Simulation summary

Formula	Symmetry	Case	Functional	Root-mean-square displacement of Sb along one axis at 298 K by PBEsol [Å]
half-Heusler LiMgSb	F-43m	element: Sb	PBEsol, harmonic	0.103
titanium diantimonide (TiSb2)	#140	element: Sb	PBEsol, harmonic	0.077